DFT results

Crystal & Space group & Theory & Result & measured \\
\hline
NaFe3(SO4)2(OH)6 & C2 & r2SCAN+U & bulk modulus 60 GPa & - \\
MgS8Ti3Zr & R-3m & r2SCAN & plasma frequency 1.44 eV; rms Fermi velocity 2.18 ×10⁵ m/s; resistivity times mean free path 56.4 ×10⁻¹⁶ Ω m²; lowest plasma frequency 0.86 eV; highest plasma frequency 1.65 eV; resistivity times mean free path along best axis 43.9 ×10⁻¹⁶ Ω m² & - \\
AlCaF6K & Imma & HSE06 & calculated least direct gap 9.28 eV; calculated band gap with spin-orbit coupling 9.17 eV & - \\
AlAuSn & P4/nmm & r2SCAN & electrons per atom (filled shells, Sn 5p) 2.6; band centre from the Fermi level (filled shells, Sn 5p) -3.80 eV & - \\
Ag6La2Pd3 & P-62m & r2SCAN & interband ε2 (0.5 eV) 90; interband ε2 (0.75 eV) 55; interband ε2 (1 eV) 31; interband ε2 (1.25 eV) 23; interband ε2 (1.5 eV) 20; interband ε2 (2 eV) 12 & - \\
ordered Ba0.25Sr0.25Ca0.5Te & P2/m & r2SCAN+rVV10 shifted to the HSE06 gap & refractive index at long wavelengths 2.39; electronic permittivity 5.72; refractive index at 589 nm 2.58; birefringence at long wavelengths 0.010; birefringence at 589 nm 0.018; onset of direct absorption at 1 per μm 3.03 eV & - \\
Ag2CuF8Y & P-1 & r2SCAN+U & quadrupole coupling size (Cu) 86.4 MHz; highest NQR line (Cu) 43.3 MHz & - \\
B4RhY & I4/mmm & r2SCAN & colour CIELAB (L*) 75; colour CIELAB (a*) -1; colour CIELAB (b*) 6; colour CIELAB (C*) 6 & - \\
Sr2Ag4BiSb3 & P-4m2 & r2SCAN+rVV10 & states at the Fermi level 0.25 per eV per atom & - \\
SbSc6Se3Si2 & C2/m & r2SCAN & electrons per atom (filled shells, Sb 5p) 4.0; band centre from the Fermi level (filled shells, Sb 5p) -2.85 eV; electrons per atom (filled shells, Se 4p) 4.8; band centre from the Fermi level (filled shells, Se 4p) -4.50 eV & - \\
Na4Pb & I4/m & r2SCAN & reflectance (450 nm) 53 %; reflectance (550 nm) 53 %; reflectance (633 nm) 54 %; reflectance (650 nm) 56 % & - \\
orthorhombic Sb2Se3 & Pnma & r2SCAN+rVV10 shifted to the HSE06 gap & refractive index at 589 nm (along a) 3.78; refractive index at 589 nm (along b) 3.92; refractive index at 589 nm (along c) 3.70 & refractive index = 4.05 (at 1550 nm, crystalline state, ellipsometry) \\
TaFeNi2 & P4/mmm & r2SCAN & field gradient Vzz (Ta) 3.27 ×10²¹ V/m²; field gradient's asymmetry (Ta) 0.00; quadrupole coupling size (Ta) 250 MHz; highest NQR line (Ta) 53.7 MHz; field gradient Vzz (Fe) 1.91 ×10²¹ V/m²; field gradient's asymmetry (Fe) 0.00 & - \\
NiPd3Sb8 & R-3 & r2SCAN & formation energy -0.29 eV per atom & - \\
LuPt & Pnma & r2SCAN & interband ε2 (3 eV) 14; interband ε2 (5 eV) 8.7 & - \\
Sr4AgTi3O12 & Im-3m & r2SCAN & formation energy -2.86 eV per atom & - \\